DFT results

compound; system; method; remark; interlayer shear mode (SM) frequency for rigid layers [cm^-1]; interlayer breathing frequency ωLB in the rigid-layer model [cm^-1]
Ga2SSe (GaSe structure) bilayer, AbbA CbbC, layers ordered S-Ga-Ga-Se then Se-Ga-Ga-S going up; stacking written from the bottom layer up, anion sites capitalized; rev-vdW-DF2; not checked against measurements; 13.7; 25.9